| Compound | Symmetry | System | Functional | Remark | Axial ⁴⁷Ti hyperfine coupling b (A∥ = a + 2b) [MHz] |
|---|---|---|---|---|---|
| monoclinic ZrO2 | - | nearest-neighbor Ti_Zr–La_Zr pair, charge -2, spin 1/2, about C1 symmetry, nucleus: Ti with 7 O at 1.92 to 2.66 Å, part of the defect and with the most spin | DD-PBE0 on HSE06 geometries | transition-metal guests' couplings missed their lab check; the orbital term is left out, and may be large | -15.7 |
| monoclinic HfO2 | P21/c | Lu on Hf's site next to Ti on Hf's site, charge +1, spin 1, about C1 symmetry, nucleus: Ti with 7 O at 1.82 to 2.22 Å, part of the defect, 2.08 Å from the atom with the most spin | PBEsol on HSE06 geometries | transition-metal guests' couplings missed their lab check; the orbital term is left out, and may be large | -0.07 |
| HfSiO4 | I41/amd | Ti on Hf's site next to interstitial H, charge 0, spin 1/2, about C1 symmetry, nucleus: Ti with 8 O at 2.03 to 2.33 Å, part of the defect and with the most spin | DD-PBE0 on HSE06 geometries | transition-metal guests' couplings missed their lab check; the orbital term is left out, and may be large | 18.8 |
| rutile (TiO2) | - | Mo_Ti, charge -1, spin 3/2, about D2h symmetry, nucleus: Ti with 6 O at 1.92 to 2.00 Å, 3.56 Å from the atom with the most spin, mean of 4 alike | PBEsol on HSE06 geometries | hardly checked against measurements for such a metal; the orbital term is left out, and may be large | -0.34 |
| ordered Hf0.5Zr0.5O2 | Pc | nearest-neighbor H_i–Ti_Hf pair, polar orthorhombic phase, Hf and Zr in alternate (001) planes, charge -2, spin 1/2, about C1 symmetry, nucleus: Ti with 7 O at 2.05 to 2.51 Å, part of the defect and with the most spin | PBEsol on HSE06 geometries | transition-metal guests' couplings missed their lab check; the orbital term is left out, and may be large | 15.2 |